clean Ru(0001) surface, surface Ru atom (bonded to 9 Ru, and to W of the adsorbate; 0.2 Å above the adsorbate-free surface's top heavy atom) beside the adsorbed product of the step WF5* → WF4* + F* (earlier: WF6 dissociates at its bond to F), coverage 0.99 × 10¹⁴ cm⁻² | r2SCAN+rVV10 (remark: the product may have lower forms) | shortest Ru–Ru bond length 2.64 angstrom | maximum bond distance r_max(Ru–Ru) 2.78 angstrom | Ru(surface)-W(adsorbate) bond distance 2.28 angstrom